First-principles data

| formula | system | theory | remark | harmonic wavenumber (intensity-weighted mean) [cm-1] | harmonic wavenumber with D in place of H [cm-1] |
|---|---|---|---|---|---|
| amorphous SiO2 with 4.1 OH per nm² | band of the bend of CH bonded to two C (the 3rd highest in wavenumber of 6 such; 2 modes per cell) at the reacting site after the step O-H* + SiPh(OMe)3 → O-SiPh(OMe)2* + MeOH, 1.5 nm² cell | r2SCAN+rVV10 | such values missed their lab check in r2SCAN+rVV10; one small patch, and a learned potential made the glass; the product may have lower forms | 1195 | 872 |